First-principles data

Crystal & Symmetry & Case & Functional & Remark & Result \\
\hline
BaMgAg & I4/mmm & - & PET-MAD-S 1.6 (machine-learned potential) & - & lowest optical phonon frequency at Γ (imaginary shown as negative) 58.57 1/cm \\
MgCu$_5$ & P6/mmm & - & r²SCAN & - & product of resistivity and electron mean free path along the c direction 7.906 10⁻¹⁶ Ω m² \\
MgZn$_2$Se$_3$ & P$\bar{4}$m2 & - & GGA-PBEsol & - & volume 23.6 A^3/atom \\
Sc$_2$InC & R$\bar{3}$m & - & GGA-PBEsol & - & lowest optical phonon frequency at Γ (imaginary shown as negative) 83.26 1/cm; phonon-limited in-plane resistivity ρ$_{ab}$ at room temperature 18.67 μΩ cm; phonon-limited resistivity along the c axis at room temperature 132.6 μΩ cm; electron-phonon coupling constant λ 0.300; 300 K electron mean free path 9.888 nm \\
aluminium niobate (AlNbO$_4$) & I4$_1$md & +0.75% shear strain between [001] and [100] & MACE-MPA-0 (machine-learned potential) & without LO-TO splitting & highest Γ-point phonon frequency 809 1/cm \\
K₄SeSO₆ & No. 156 & - & r²SCAN & doubtful & hole effective mass m$_h$* harmonically averaged over directions 6.975 mₑ \\
Li$_3$AgCl$_4$ & R3m & +2% biaxial strain in the (0001) plane, other dimensions held & r²SCAN & - & E(ε) − E(0) 2.808 meV atom⁻¹; mean in-plane stress σ$_∥$ (positive = tensile) 0.991 GPa \\
InAlO3 & R-3 & - & HSE06 & - & calculated band gap E$_g$ 4.33 eV \\
Mg$_3$Zn$_4$S$_5$Se$_2$ & R3m & - & MS-PBEl & doubtful: it includes the strain energy of another functional's geometry & enthalpy of formation -0.97 eV atom⁻¹ \\
Au$_2$AgSn & I$\bar{4}$m2 & - & TM & - & density of states within about 0.2 eV of the Fermi energy 0.269 states/eV per atom; average v$_F$ 9.543 10⁵ m/s \\
V2TaCrNb2C6 & C2 & - & GGA-PBEsol & not the ground state & enthalpy of formation -0.42 eV atom⁻¹ \\
Pb$_3$Sn$_2$SeTe$_4$ & R$\bar{3}$m & +1.6% biaxial strain in the (11-20) plane, other dimensions held & r²SCAN & without LO-TO splitting & highest Γ-point phonon frequency 131 1/cm \\
Cd4Se3Te & Cm & - & GGA-PBEsol & - & enthalpy of formation -0.51 eV atom⁻¹ \\
CsCl-type LaIn & - & - & MS1 & - & calculated band gap E$_g$ 0.00 eV \\
MnGe4S2Se3 & R3m & - & HSE06 & not the ground state & enthalpy of formation -0.32 eV atom⁻¹ \\
TiAgCu$_4$ & F$\bar{4}$3m & +4.5% shear strain between [001] and [110] & r²SCAN & without LO-TO splitting & highest Γ-point phonon frequency 361 1/cm \\